DFT results

Q: What does PBEsol give for BeCd$_{3}$Se$_{2}$Te$_{2}$ (No. 42)?
A: The longitudinal acoustic velocity (polycrystalline average) is 3.659 km s⁻¹, the transverse sound velocity v$_{t}$ of the polycrystalline aggregate is 1.839 km s⁻¹ and the Debye temperature Θ$_{D}$ from the average sound velocity is 203.3 K.